DFT results

Q: What does r2SCAN ΔSCF on r2SCAN+rVV10 geometries give for a surface O atom (bonded to Si, and to Si of the adsorbate; 0.4 Å below the adsorbate-free surface's top heavy atom) beside the adsorbed product of the step O-SiMe3* + SiCl4 → O-SiCl3* + SiMe3Cl (earlier: SiMe3(NMe2) binds at O-H and loses NMe2 as HNMe2) on α-cristobalite SiO2(101) slab with single (Q3) silanols at a coverage of 4.9 nm⁻² (surface concentration Γ = 0.61 nm⁻²) (remark: its lab check passed, but had no case like this; the product may have lower forms)?
A: The EB(O 1s) (adsorbate-free surface E_vac = 0, calibrated to one experimental line) is 538.43 eV, the O 1s core-level shift with respect to the substrate line is 0.45 eV, the O 1s CLS in the initial-state approximation, relative to the substrate peak is 0.55 eV and the final-state component of the O 1s CLS (referenced to the substrate line) is -0.10 eV.